formula, space group, case, method, "Cl K-edge E_0 (first inflection, FCH) [eV]", position of the lowest-energy peak in the chlorine K-edge X-ray absorption spectrum calculated with a full 1s core hole [eV], absorption cross-section at the first Cl K-edge peak with a full core hole [Mb], "Cl K-edge XAS energy at maximum intensity, E_max (FCH) [eV]"
NaCl·H₂O, Pmma, "element: Cl, hole: whole", "r2SCAN, with a whole hole", 2825.3, 2827.9, 0.130, 2827.9